DFT results

Sc2As (P4/nmm, no. 129) by DFT (r2SCAN) → E_f -1.13 eV/atom
MgTiCuIn, (110) thin film, about 11 Å thick, with Ga for the outermost In by DFT (PBEsol) → work function 3.98 eV
Au6Ag2Zn3 (C2/m, no. 12) by DFT (PBEsol) → cell volume per atom 16.1 Å3/atom
BaCdCu4O6 (C2/m, no. 12) by DFT (PBEsol) (remark: doubtful: it relaxed to a cell whose proportions differ from the given one's by over 8%) → highest zone-center phonon frequency of the computed cell 623.5 cm-1, BaCu2O3–CdCu2O3 mixing energy (Cmmm endmembers as reference) 33.21 meV/atom
LaCu2BiO2Se2 (P4mm, no. 99), Sb_Bi, 1 in 4 by MACE-MPA-0 (machine-learned potential) → energy of substitution 0.28 eV
BaCa2ScTi2O9 (P-3m1, no. 164) by DFT (PBEsol) → E_f -3.07 eV/atom
HfCl2Br2 (P2/c, no. 13), Bi_Hf, 1 in 6 by MS-B86bl → net μ_spin per cell 0.999 Bohr magnetons, largest local spin magnetic moment μ_spin 0.170 Bohr magnetons
Nb3Te2 (I4/mmm, no. 139) by vdW-DF-cx → near-Fermi-level density of states (DOS, window half-width ≈ 0.4 eV) 0.559 states/eV per atom
Sr4SbTe3 (Pm-3m), Bi substituting for Sb, 1 in 4 by DFT (PBEsol) → near-Fermi-level density of states (DOS, window half-width ≈ 0.4 eV) 0.491 states/eV per atom
SnSi4Ge5 (R3m, no. 160), Va_Ge^{0} (site 2 of 5), 30-atom cell by GFN1-xTB (tight binding) → near-Fermi-level density of states (DOS, window half-width ≈ 0.4 eV) 0.302 states/eV per atom
La2Ni (C2/m, no. 12) by PET-OMat-S (machine-learned potential) → cell volume per atom 27.7 Å3/atom
chalcopyrite AgGaSe2 (I-42d, no. 122), Cd_Ag, 1 in 8 by hybrid DFT (HSE06) → calculated maximum gap around the Fermi energy 1.182 eV, calculated energy gap between occupied and unoccupied states 0.000 eV [expt.: undoped AgGaSe2 (I-42d): band gap = 1.83 eV (direct)]
PdNi(11-20) surface (P3m1, no. 156), 7.9 Å film by HISS → work function 4.49 eV
SrS3 (Aea2, no. 41) by SevenNet-0 (machine-learned potential) (remark: doubtful: it relaxed to a cell whose proportions differ from the given one's by over 8%) → cell volume per atom 26.2 Å3/atom
In2Al2NP3 (Pmm2, no. 25), Va_Al^{0}, 32-atom cell, from the pure elements by DFT (PBEsol) (remark: doubtful) → ΔEf 5.15 eV
alpha-Fe2O3 (R-3c), (11-20) surface, 9.4 Å film by rigid-ion Morse (force field) → surface energy γ 3.74 J/m² [expt.: Fe2O3 (haematite, R-3c): mean surface energy = 1.357 J/m² (surface free energy in vacuo)]